{"formula": "Cm6OsO12", "sg": "#148", "xc": "DFT-r2SCAN", "sizes of spin moments (with spin-orbit coupling, Cm) [μB]": 6.00, "sizes of spin moments (with spin-orbit coupling, Os) [μB]": 1.33}
{"formula": "MnAuInTe3", "sg": "Pnma", "xc": "r2SCAN+rVV10", "sizes of spin moments (with spin-orbit coupling, Mn) [μB]": 4.14, "net spin moment (with spin-orbit coupling) [μB per formula unit]": 4.17}
{"formula": "Mn2Pd7Au3", "sg": "#69", "xc": "DFT-r2SCAN", "sizes of spin moments (with spin-orbit coupling, Mn) [μB]": 4.26}
{"formula": "BaBeNpS4", "sg": "#11", "xc": "DFT-r2SCAN", "sizes of spin moments (with spin-orbit coupling, Np) [μB]": 2.76, "net spin moment (with spin-orbit coupling) [μB per formula unit]": 2.86}
{"formula": "Ra2PuTiO6", "sg": "Fm-3m", "xc": "DFT-r2SCAN", "sizes of spin moments (with spin-orbit coupling, Pu) [μB]": 3.35}
{"formula": "LiAc2NpS6", "sg": "#14", "xc": "DFT-r2SCAN", "sizes of spin moments (with spin-orbit coupling, Np) [μB]": 2.13}
{"formula": "Y2NpPuO8", "sg": "#2", "xc": "r2SCAN+U", "sizes of spin moments (with spin-orbit coupling, Np) [μB]": 1.71, "sizes of spin moments (with spin-orbit coupling, Pu) [μB]": 2.75, "net spin moment (with spin-orbit coupling) [μB per formula unit]": 4.77}
{"formula": "CoPtSbO6", "sg": "P42nm", "xc": "r2SCAN+U", "sizes of spin moments (with spin-orbit coupling, Co) [μB]": 3.01}
{"formula": "CrPdAu6", "sg": "#123", "xc": "DFT-r2SCAN", "sizes of spin moments (with spin-orbit coupling, Cr) [μB]": 3.86}
{"formula": "NiPt12In3", "sg": "#123", "xc": "DFT-r2SCAN", "sizes of spin moments (with spin-orbit coupling, Ni) [μB]": 1.15}
{"formula": "K2OsBr6", "sg": "#12", "xc": "r2SCAN+rVV10", "sizes of spin moments (with spin-orbit coupling, Os) [μB]": 1.13}
{"formula": "ZnRhPuO6", "sg": "#163", "xc": "DFT-r2SCAN", "sizes of spin moments (with spin-orbit coupling, Pu) [μB]": 1.18}
{"formula": "Rb2OsF6", "sg": "#139", "xc": "DFT-r2SCAN", "sizes of spin moments (with spin-orbit coupling, Os) [μB]": 0.89}
{"formula": "RaMnO3", "sg": "#194", "xc": "r2SCAN+U", "sizes of spin moments (with spin-orbit coupling, Mn) [μB]": 2.55}
{"formula": "Cs2CaPaSe4", "sg": "P2/m", "xc": "r2SCAN+rVV10", "sizes of spin moments (with spin-orbit coupling, Pa) [μB]": 0.89}
{"formula": "Hf5Co4Pd", "sg": "P4/mmm", "xc": "DFT-r2SCAN", "sizes of spin moments (with spin-orbit coupling, Hf) [μB]": 0.15, "sizes of spin moments (with spin-orbit coupling, Co) [μB]": 1.48}
{"formula": "CoOs2F12", "sg": "P-1", "xc": "r2SCAN+U+rVV10", "sizes of spin moments (with spin-orbit coupling, Co) [μB]": 2.63, "sizes of spin moments (with spin-orbit coupling, Os) [μB]": 1.27}
{"formula": "Yb2PdWO6", "sg": "C2/m", "xc": "r2SCAN+U", "sizes of spin moments (with spin-orbit coupling, Yb) [μB]": 0.40, "sizes of spin moments (with spin-orbit coupling, Pd) [μB]": 0.66, "net spin moment (with spin-orbit coupling) [μB per formula unit]": 1.76}
{"formula": "TaVI6", "sg": "P-31m", "xc": "r2SCAN+U+rVV10", "sizes of spin moments (with spin-orbit coupling, Ta) [μB]": 0.51, "sizes of spin moments (with spin-orbit coupling, V) [μB]": 2.54, "net spin moment (with spin-orbit coupling) [μB per formula unit]": 2.05}
{"formula": "Ta3Mn8Al", "sg": "#156", "xc": "DFT-r2SCAN", "sizes of spin moments (with spin-orbit coupling, Ta) [μB]": 0.11}
{"formula": "VSb3(PO4)6", "sg": "#1", "xc": "r2SCAN+U", "sizes of spin moments (with spin-orbit coupling, V) [μB]": 1.54, "net spin moment (with spin-orbit coupling) [μB per formula unit]": 2.00}
{"formula": "Cr2IrB2", "sg": "#71", "xc": "DFT-r2SCAN", "sizes of spin moments (with spin-orbit coupling, Cr) [μB]": 2.54}
{"formula": "LiCoUS3", "sg": "#11", "xc": "DFT-r2SCAN", "sizes of spin moments (with spin-orbit coupling, Co) [μB]": 1.94, "sizes of spin moments (with spin-orbit coupling, U) [μB]": 1.83}
{"formula": "K3Ce2PaTe6", "sg": "#12", "xc": "r2SCAN+rVV10", "sizes of spin moments (with spin-orbit coupling, Ce) [μB]": 1.15, "sizes of spin moments (with spin-orbit coupling, Pa) [μB]": 1.30, "net spin moment (with spin-orbit coupling) [μB per formula unit]": 3.88}
{"formula": "Fr2TaI6", "sg": "I4/mmm", "xc": "r2SCAN+rVV10", "sizes of spin moments (with spin-orbit coupling, Ta) [μB]": 0.64, "net spin moment (with spin-orbit coupling) [μB per formula unit]": 0.96}
{"formula": "ScIrO4", "sg": "#14", "xc": "DFT-r2SCAN", "sizes of spin moments (with spin-orbit coupling, Ir) [μB]": 0.56}
{"formula": "Li2Cr3WO8", "sg": "#9", "xc": "r2SCAN+U", "sizes of spin moments (with spin-orbit coupling, Cr) [μB]": 2.39, "sizes of spin moments (with spin-orbit coupling, W) [μB]": 0.44, "net spin moment (with spin-orbit coupling) [μB per formula unit]": 3.98}
{"formula": "PaHCl2", "sg": "#194", "xc": "r2SCAN+rVV10", "sizes of spin moments (with spin-orbit coupling, Pa) [μB]": 1.08, "net spin moment (with spin-orbit coupling) [μB per formula unit]": 1.94}
{"formula": "Hf2VIn", "sg": "#123", "xc": "DFT-r2SCAN", "sizes of spin moments (with spin-orbit coupling, V) [μB]": 1.80, "net spin moment (with spin-orbit coupling) [μB per formula unit]": 1.69}
{"formula": "RbTlInCl6", "sg": "P312", "xc": "r2SCAN+rVV10", "sizes of spin moments (with spin-orbit coupling, Tl) [μB]": 0.29}
{"formula": "K2Pa(PO4)2", "sg": "P-3", "xc": "DFT-r2SCAN", "sizes of spin moments (with spin-orbit coupling, Pa) [μB]": 0.77, "net spin moment (with spin-orbit coupling) [μB per formula unit]": 0.95}
{"formula": "MnPt4Zn5", "sg": "#51", "xc": "DFT-r2SCAN", "sizes of spin moments (with spin-orbit coupling, Mn) [μB]": 3.83}